Computed values

According to RPBE on rescaled rev-vdW-DF2 geometries, Zn in place of one Si atom 0.4 Å below the Si-terminated TaSi2(10-12) surface (remark: the same calculation in rev-vdW-DF2 missed its lab check on pure metals) has a substitutional formation energy E_form (Zn supplied by solid zinc, Si removed to solid silicon) of 0.60 eV and an E_segr from a like site at 4.2 Å depth to this site (negative if exothermic) of -0.45 eV.
At the BEEF-vdW on rescaled rev-vdW-DF2 geometries level, O in place of one N atom 2.1 Å below the TiN(100) surface (remark: the same calculation in rev-vdW-DF2 missed its lab check on pure metals; run without spin, though it may be magnetic) shows a substitution energy (O taken from gaseous H2O minus H2, N returned to gaseous NH3 minus 3/2 H2) of 0.27 eV.
According to r2SCAN+rVV10 on rescaled rev-vdW-DF2 geometries, one Zn atom replacing one Si atom 2.7 Å under the Si-terminated (011) face of IrSi (axes chosen so that b < a < c) (remark: the same calculation in rev-vdW-DF2 missed its lab check on pure metals) has a substitutional formation energy E_form (Zn supplied by solid zinc, Si removed to solid silicon) of 1.72 eV and an E_segr from a like site at 4.5 Å depth to this site (negative if exothermic) of -0.04 eV.
At the r2SCAN+rVV10 on rescaled rev-vdW-DF2 geometries level, Cu substituting for one W atom in the first layer of the W(100) surface (remark: the same calculation in rev-vdW-DF2 missed its lab check on pure metals; a whole plane shifted sideways, so it may depend on the slab's size) shows a substitutional formation energy E_form (Cu supplied by solid copper, W removed to solid tungsten) of -0.30 eV and an E_segr from a like site at 4.6 Å depth to this site (negative if exothermic) of -2.07 eV.
According to RPBE on rescaled rev-vdW-DF2 geometries, a single Ag_Ru defect on a site 0.8 Å under the stepped (10-15) surface of Ru (remark: the same calculation in rev-vdW-DF2 missed its lab check on pure metals) has a substitutional formation energy E_form (Ag supplied by solid silver, Ru removed to solid ruthenium) of 0.44 eV and an E_segr from a like site at 3.9 Å depth to this site (negative if exothermic) of -1.30 eV.
According to r2SCAN+rVV10 on rescaled rev-vdW-DF2 geometries, the Ag_Rh defect 1.8 Å below the Rh(100) surface (remark: the same calculation in rev-vdW-DF2 missed its lab check on pure metals) has a substitutional formation energy E_form (Ag supplied by solid silver, Rh removed to solid rhodium) of 1.24 eV and an E_segr from a like site at 3.7 Å depth to this site (negative if exothermic) of 0.12 eV.
According to RPBE on rescaled rev-vdW-DF2 geometries, Si substituting for one Pt atom in the first layer of the Pt(111) surface (remark: the same calculation in rev-vdW-DF2 missed its lab check on pure metals) has a substitutional formation energy E_form (Si supplied by solid silicon, Pt removed to solid platinum) of -1.42 eV and an E_segr from a like site at 4.6 Å depth to this site (negative if exothermic) of -0.08 eV.
According to rev-vdW-DF2, one C atom replacing one Al atom 5.3 Å under the Al-terminated (110) face of Al₃Ta (off-site relaxation of C) (remark: this method missed its lab check on pure metals) has a formation energy of substitutional C at the Al site with respect to CH₄(g) − 2 H₂(g) and Al(s) of 3.75 eV.
According to BEEF-vdW on rescaled rev-vdW-DF2 geometries, F in place of one Ti atom 0.4 Å below the Si/Ti-terminated TiSi(210) surface (axes b < c < a, F relaxes off the site) (remark: the same calculation in rev-vdW-DF2 missed its lab check on pure metals) has a substitution energy of F for Ti (F referenced to gas-phase HF minus ½ H₂, Ti to solid Ti) of 1.14 eV and an E_segr from a like site at 5.1 Å depth to this site (negative if exothermic) of -2.97 eV.
According to r2SCAN+rVV10 on rescaled rev-vdW-DF2 geometries, Zn substituting for one Ti atom at a depth of 1.3 Å in Al-terminated Al₃Ti(110) (off-site relaxation of Zn) (remark: the same calculation in rev-vdW-DF2 missed its lab check on pure metals) has a substitutional formation energy E_form (Zn supplied by solid zinc, Ti removed to solid titanium) of 1.90 eV and an E_segr from a like site at 4.0 Å depth to this site (negative if exothermic) of -0.05 eV.
According to RPBE on rescaled rev-vdW-DF2 geometries, Zn in place of one Ir atom 4.6 Å below the stepped Ir(211) surface (remark: the same calculation in rev-vdW-DF2 missed its lab check on pure metals) has a substitutional formation energy E_form (Zn supplied by solid zinc, Ir removed to solid iridium) of 0.10 eV.
At the BEEF-vdW on rescaled rev-vdW-DF2 geometries level, Hf in place of one Nb atom 0.7 Å below the Si-terminated NbSi2(10-12) surface (remark: the same calculation in rev-vdW-DF2 missed its lab check on pure metals) shows a substitutional formation energy E_form (Hf supplied by solid hafnium, Nb removed to solid niobium) of 0.11 eV and an E_segr from a like site at 4.1 Å depth to this site (negative if exothermic) of -0.20 eV.
According to RPBE on rescaled rev-vdW-DF2 geometries, Al in place of one Si atom 4.2 Å below the Si-terminated MnP-type RhSi(011) surface (axes b < a < c) (remark: the same calculation in rev-vdW-DF2 missed its lab check on pure metals) has a substitutional formation energy E_form (Al supplied by solid aluminum, Si removed to solid silicon) of 0.24 eV.
At the rev-vdW-DF2 level, Co/Si-terminated CoSi(100) with one Co atom 4.3 Å below the surface replaced by W (remark: this method missed its lab check on pure metals; the clean slab may be magnetic) shows a ΔE for host + W(s) → host with W replacing one Co + Co(s, ferromagnetic) of 2.44 eV.
According to DFT (r2SCAN), Al at an W site in a-W₂C (averaged over sites) (remark: not checked against measurements; a learned potential made the glass) has an E_f of the substitutional defect relative to bulk Al and bulk W of -0.10 eV.
At the rev-vdW-DF2 level, W in place of one Pd atom 1.9 Å below the Pd(100) surface (remark: this method missed its lab check on pure metals) shows a substitutional formation energy E_form (W supplied by solid tungsten, Pd removed to solid palladium) of -1.65 eV and an E_segr from a like site at 3.9 Å depth to this site (negative if exothermic) of -0.15 eV.
According to r2SCAN+rVV10 on rescaled rev-vdW-DF2 geometries, the CsCl-type RuSi(110) slab with one F-for-Ru substitution 2.2 Å below its Ru/Si-terminated surface (off-site relaxation of F) (remark: the same calculation in rev-vdW-DF2 missed its lab check on pure metals; metastable, as the impurity lies over 1 eV lower away from the site) has a substitution energy of F for Ru (F referenced to gas-phase HF minus ½ H₂, Ru to solid Ru) of 3.76 eV and an E_segr from a like site at 4.2 Å depth to this site (negative if exothermic) of -0.64 eV.
According to rev-vdW-DF2, Sb in place of one Mo atom 2.1 Å below the Mo(110) surface (remark: this method missed its lab check on pure metals) has a Sb-on-Mo defect formation energy E_f (chemical potentials: gas-phase SbH₃ − 3/2 H₂ for Sb, elemental solid for Mo) of -0.39 eV and an E_segr from a like site at 4.4 Å depth to this site (negative if exothermic) of 0.26 eV.
According to BEEF-vdW on rescaled rev-vdW-DF2 geometries, Br in place of one Al atom 4.3 Å below the Al/Rh-terminated RhAl(110) surface (remark: the same calculation in rev-vdW-DF2 missed its lab check on pure metals) has a substitution energy of Br for Al (Br referenced to gas-phase HBr minus ½ H₂, Al to solid Al) of 6.08 eV.
At the DFT (r2SCAN) level, Ir on Ti's site in amorphous Ru50Ti50 (mean over sites) (remark: not checked against measurements; a learned potential made the glass; only 1 site gave a value) shows an E_f of the substitutional defect relative to bulk Ir and bulk Ti of 0.28 eV.
At the BEEF-vdW on rescaled rev-vdW-DF2 geometries level, a single N-for-Ti substitution 4.2 Å deep in the Si-terminated C49-TiSi₂(021) slab (axes a < c < b, N relaxes off the site) (remark: the same calculation in rev-vdW-DF2 missed its lab check on pure metals; the real surface would probably be partly covered by its own adatoms) shows a N-on-Ti defect formation energy E_f (chemical potentials: gas-phase NH₃ − 3/2 H₂ for N, elemental solid for Ti) of 3.65 eV and an E_segr from a like site at 4.5 Å depth to this site (negative if exothermic) of -0.32 eV.
At the r2SCAN+rVV10 on rescaled rev-vdW-DF2 geometries level, Sb substituting for one Ru atom at a depth of 4.3 Å in Al-terminated RuAl(100) (remark: the same calculation in rev-vdW-DF2 missed its lab check on pure metals) shows a Sb-on-Ru defect formation energy E_f (chemical potentials: gas-phase SbH₃ − 3/2 H₂ for Sb, elemental solid for Ru) of 0.14 eV.
According to r2SCAN+rVV10 on rescaled rev-vdW-DF2 geometries, Al substituting for one Cu atom in the first layer of the Cu(110) surface (remark: the same calculation in rev-vdW-DF2 missed its lab check on pure metals) has a substitutional formation energy E_form (Al supplied by solid aluminum, Cu removed to solid copper) of -0.81 eV and an E_segr from a like site at 3.7 Å depth to this site (negative if exothermic) of -0.12 eV.
According to RPBE on r2SCAN geometries, Mo at an Nb site in a-NbN (averaged over sites) (remark: not checked against measurements; a learned potential made the glass) has an E_f of the substitutional defect relative to bulk Mo and bulk Nb of 1.26 eV.
At the BEEF-vdW on rescaled rev-vdW-DF2 geometries level, Br in place of one Al atom 2.1 Å below the Al/Ni-terminated NiAl(110) surface (remark: the same calculation in rev-vdW-DF2 missed its lab check on pure metals) shows a substitution energy of Br for Al (Br referenced to gas-phase HBr minus ½ H₂, Al to solid Al) of 4.43 eV and an E_segr from a like site at 4.2 Å depth to this site (negative if exothermic) of -0.09 eV.
According to DFT (r2SCAN), Ga at an W site in a-WN (averaged over sites) (remark: not checked against measurements; a learned potential made the glass) has an E_f of the substitutional defect relative to bulk Ga and bulk W of 1.03 eV.
According to BEEF-vdW on rescaled rev-vdW-DF2 geometries, P in place of one Ni atom 2.0 Å below the ferromagnetic Ni(111) surface (remark: the same calculation in rev-vdW-DF2 missed its lab check on pure metals) has a reaction energy for substituting P for Ni, consuming PH₃(g) and releasing 3/2 H₂(g) and ferromagnetic Ni(s) of -0.99 eV and an E_segr from a like site at 4.0 Å depth to this site (negative if exothermic) of 0.02 eV.
According to r2SCAN+rVV10 on rescaled rev-vdW-DF2 geometries, W in place of one Si atom 0.5 Å below the Si-terminated tetragonal WSi2(112) surface (remark: the same calculation in rev-vdW-DF2 missed its lab check on pure metals) has a substitutional formation energy E_form (W supplied by solid tungsten, Si removed to solid silicon) of 2.21 eV and an E_segr from a like site at 4.4 Å depth to this site (negative if exothermic) of -0.32 eV.
According to BEEF-vdW on rescaled rev-vdW-DF2 geometries, substitutional Ti at the Co site 2.1 Å below the Al/Co-terminated CoAl(110) surface (remark: the same calculation in rev-vdW-DF2 missed its lab check on pure metals) has a ΔE for host + Ti(s) → host with Ti replacing one Co + Co(s, ferromagnetic) of 0.53 eV and an E_segr from a like site at 4.1 Å depth to this site (negative if exothermic) of -1.11 eV.
According to PBEsol on r2SCAN geometries, Cu on Ti's site in amorphous Ti38B25N37 (mean over sites) (remark: not checked against measurements; a learned potential made the glass) has an E_f of the substitutional defect relative to bulk Cu and bulk Ti of 3.18 eV.
At the RPBE on rescaled rev-vdW-DF2 geometries level, the Br_Ti defect 4.5 Å below the Ti(0001) surface (remark: the same calculation in rev-vdW-DF2 missed its lab check on pure metals; magnetic, but relaxed without spin) shows a substitution energy of Br for Ti (Br referenced to gas-phase HBr minus ½ H₂, Ti to solid Ti) of 1.45 eV.
At the DFT (r2SCAN) level, Mo at an Zr site in a-Ru₅₀Zr₅₀ (averaged over sites) (remark: not checked against measurements; a learned potential made the glass; only 1 site gave a value) shows an E_f of the substitutional defect relative to bulk Mo and bulk Zr of 1.63 eV.